O vacancy in low-density a-InGaZnO4 (density 5.53 g/cm³) (O environment 1Ga + 2Zn, 3-site mean) was studied in HSE06 hybrid DFT (remark: a learned potential made the glass; not checked against measurements; the RPA puts such levels lower in energy; some of its traps are shallow in r2SCAN, and may ionise in a larger cell), where its transition level below conduction band (+2/0) equals -0.10 eV, its transition level below conduction band (+2/0, after any downhill hop at each charge) equals -0.02 eV and its transition level below conduction band (+2/0, with both charges kept at one site) equals -0.10 eV.
Within r2SCAN on HSE06 geometries, C at the O position in alpha-quartz SiO2 (charge 0, spin 1, about C1 symmetry, nucleus: Si with 3 O at 1.61 to 1.62 Å and 1 C at 1.79 Å, 1.79 Å from the atom with the most spin, the higher in isotropic coupling's size of 2 such) (remark: the isotropic part lacks core polarization) is found to have an isotropic ²⁹Si hyperfine coupling a of 36.5 MHz and an axial ²⁹Si hyperfine coupling b (A∥ = a + 2b) of 1.97 MHz.